Simulation summary

diamond cubic silicon in #227, Ta_{i}, charge -1, atom: Si with 4 Si at 2.34 to 2.42 Å and 1 Ta at 2.77 Å, 2.8 Å from the defect
functional: r²SCAN ΔSCF
remark: such values missed their lab check; one k-point can split like atoms by about 0.3 eV; the frozen core may make Si's shifts 10 to 20% too large
Si 2p core-electron binding energy shift (ΔCEBE) relative to the pristine lattice: -0.34 eV
Si 2p initial-state CLS vs. defect-free bulk: -0.21 eV
final-state contribution to the Si 2p core-level shift relative to the perfect crystal: -0.13 eV